formula; space group; functional; remark; ΔH_mix relative to GaAl3N2As2 (Cmm2) and GaAl3P2As2 (Cmm2) [meV/atom]
Al3 As2 Ga1 N1 P1; No. 8; BLYP; doubtful: it includes the strain energy of another functional's geometry; 28.44